Computed values

clean TiN(100) slab, surface Ti atom (bonded to 5 N, and to N of the adsorbate; 0.2 Å above the adsorbate-free surface's top heavy atom) beside the adsorbed product of the step Hf(NMe2)4 → Hf(NMe2)3* + NMe2*, coverage 0.86 × 10¹⁴ cm⁻² / RPBE ΔSCF on r2SCAN+rVV10 geometries (remark: its lab check passed, but had no case like this; the program warned about the relaxation's electronic state; the product may have lower forms) / core-level Ti 2p3/2 binding-energy shift (relative to the substrate's own line): 0.43 eV
pristine (001) facet of C54-type TiSi$_2$, surface Ti atom (bonded to 7 Si, and to Cl and Al of the adsorbate; level with the adsorbate-free surface's top heavy atom) beside intact adsorbed AlCl3, coverage 0.64 × 10¹⁴ cm⁻² / PBEsol ΔSCF on r2SCAN+rVV10 geometries (remark: its lab check passed, but had no case like this; the thin slab distorts; the surface is metastable, as it has a lower form; at best metastable, as a reacted form is lower; a bond of the surface opens) / core-level Ti 2p3/2 binding-energy shift (relative to the substrate's own line): 0.59 eV